Simulation summary

[PBE+D3(BJ)] Janus PtSSe (P3m1, #156), freestanding sheet, 3 layers: cleavage energy = 0.74 J/m²
[PBE+D3(BJ)] monoclinic ordered W0.25Mo0.75Se0.25Te1.75 (Pm, #6), freestanding sheet, 1 layer: cleavage energy = 0.59 J/m²
[r2SCAN+D3(BJ)+SOC] monoclinic NbW2S4Se2 (Cm, #8), freestanding sheet, 2 layers (remark: doubtful: it includes the strain energy of another functional's geometry): cleavage energy = 0.48 J/m²
[PET-OMat-S+D3(BJ) (machine-learned potential)] rhombohedral MnBi2Te4 (manganese bismuth telluride) (R-3m, #166), freestanding sheet, 2 layers: cleavage energy = 0.41 J/m²